| formula | space group | case | theory | remark | result | measured |
|---|---|---|---|---|---|---|
| tetragonal Sc₂Zr₂CoNiZn₂ | I4mm | - | hybrid DFT (HSE06) | - | lowest optical phonon frequency at Γ (imaginary shown as negative) 55.15 1/cm | - |
| Ca3AsFBr2 | P4/mmm | - | DFT (PBEsol) | - | ΔH_f -2.08 eV per atom | - |
| orthorhombic InAl₂As₃ | Imm2 | at 2 GPa | rMGGAC | doubtful: the run may have ended in a false, metastable or unconverged electronic or spin state | calculated electronic band gap 2.02 eV | - |
| tetragonal Ta₃Tl | P4/mmm | - | vdW-DF3-opt1 | - | volume per atom 18.7 Å^3/atom | - |
| ThCr2Si2-type LaNi₂As₂ | - | +0.75% biaxial strain parallel to (001) | DFT (r2SCAN) | without LO-TO splitting | maximum zone-center phonon frequency (no LO-TO splitting) 233 1/cm | - |
| orthorhombic LiMgInO₃ | Imm2 | - | MACE-MPA-0+D3(BJ) (machine-learned potential) | without LO-TO splitting | maximum zone-center phonon frequency (no LO-TO splitting) 570 1/cm | - |
| monoclinic Hg₅ZnS₅Te | Cm | keeping the Pb₅ZnS₅Te lattice | hybrid DFT (HSE06) | - | calculated electronic band gap 0.72 eV | - |
| monoclinic Cu₂ZnGeS₃Te | Cm | sheared by +4.5% between the [001] and [010] axes | DFT (PBEsol) | without LO-TO splitting | maximum zone-center phonon frequency (no LO-TO splitting) 349 1/cm | - |
| monoclinic CuSn | P2/m | - | OFR2 | doubtful: it includes the strain energy of another functional's geometry | ΔH_f 0.18 eV per atom | - |
| rhombohedral Sn₇S₃Se₄ | R3m | - | DFT (PBEsol) | - | lowest optical phonon frequency at Γ (imaginary shown as negative) 20.55 1/cm | - |
| orthorhombic Pt₄AgTi₅ | Pmmm | - | MACE-MPA-0 (machine-learned potential) | - | compression modulus 175 GPa | - |
| monoclinic Rb₂AcYTe₃S | Pm | - | DFT (r2SCAN) | - | average distance d_avg from Te to the 6 nearest atoms 3.422 Å; average distance d_avg from S to the 6 nearest atoms 3.359 Å | - |
| cubic cadmium oxide | Fm3̄m | +1.2% biaxial strain parallel to (001) | DFT (r2SCAN) | - | density of states within about 0.2 eV of the Fermi energy 0.037 states/eV per atom; E_strained − E_unstrained 2.402 meV/atom; mean in-plane stress (negative in compression) 2.385 GPa | - |
| rhombohedral HgIn₂Se₂ | R3̄m | - | DFT (PBEsol) | doubtful: it relaxed to a cell whose proportions differ from the given one's by over 8% | directionally averaged hole effective mass (harmonic mean) 0.094 mₑ; Hill-averaged shear modulus G_H 9.25 GPa; aggregate Young's modulus Y (VRH) 23.73 GPa; elastic stiffness c11 50.19 GPa; elastic stiffness c12 15.39 GPa | - |
| rock-salt magnesium selenide | Fm3̄m | - | HSE06@PBE | - | calculated electronic band gap 2.71 eV | MgSe (zinc blende, F-43m): band gap = 4.05 eV (300 K) |
| rhombohedral BaZn₂Ni | R3m | - | DFT (LDA) | - | volume per atom 20.2 Å^3/atom | - |